Calculated properties

- cubic InAs(110)/rhombohedral CuGaO₂(011̄2) stack: r2SCAN+rVV10 ideal work of separation (W_sep) 0.876 J m⁻², minimum atom–atom distance between film and substrate 2.34 angstrom, dipole potential step across the interface -0.0923 eV
- P-3m1 CaCd2Sb2(0001) on P63/mmc MoTe2(0001): r2SCAN+rVV10 ideal work of separation (W_sep) 0.375 J m⁻², minimum atom–atom distance between film and substrate 3.06 angstrom, dipole potential step across the interface 0.112 eV
- cubic PrB₆(111)/trigonal GaPO₄(0001) stack: r2SCAN+rVV10 (remark: this method failed a lab check: work of separation) ideal work of separation (W_sep) 1.50 J m⁻²
- cubic YZn(100)/fcc Cu(100) stack, fit 3: r2SCAN+rVV10 ideal work of separation (W_sep) 3.46 J m⁻², minimum atom–atom distance between film and substrate 2.42 angstrom, contact potential difference V_CPD -0.284 eV
- orthorhombic GdAlO₃(110)/InSe(0001) (P6₃/mmc) stack: r2SCAN+rVV10 ideal work of separation (W_sep) 0.340 J m⁻², minimum atom–atom distance between film and substrate 3.00 angstrom, dipole potential step across the interface 0.0668 eV
- tetragonal Sn(100)/L12 ThRh₃(111) stack: r2SCAN+rVV10 ideal work of separation (W_sep) 3.01 J m⁻², minimum atom–atom distance between film and substrate 2.61 angstrom, contact potential difference V_CPD 0.201 eV
- cubic BaO(100)/cubic KCl(100) stack: r2SCAN+rVV10 ideal work of separation (W_sep) 0.247 J m⁻², minimum atom–atom distance between film and substrate 3.27 angstrom, dipole potential step across the interface 0.107 eV
- α-V₂C(010)/fcc Cu(111) stack: r2SCAN+rVV10 ideal work of separation (W_sep) 3.65 J m⁻², minimum atom–atom distance between film and substrate 2.03 angstrom, contact potential difference V_CPD -1.36 eV
- orthorhombic GeS(001)/monoclinic ScAl₃N₄(010) [wurtzite (11-20)] stack: r2SCAN+rVV10 ideal work of separation (W_sep) 0.762 J m⁻², minimum atom–atom distance between film and substrate 1.93 angstrom, dipole potential step across the interface 0.815 eV
- cubic ZrO₂(110)/cubic YN(100) stack: r2SCAN+rVV10 ideal work of separation (W_sep) 2.19 J m⁻², minimum atom–atom distance between film and substrate 2.29 angstrom, dipole potential step across the interface 0.819 eV
- Fm-3m Au(100) on P21/c ZrO2(11-1), fit 2: r2SCAN+rVV10 (remark: this method failed a lab check: work of separation) ideal work of separation (W_sep) 0.828 J m⁻²
- I41/amd Zr9S2(110) on Imma Ca3GeO(100): r2SCAN+rVV10 (remark: this method failed a lab check: work of separation) ideal work of separation (W_sep) 1.73 J m⁻²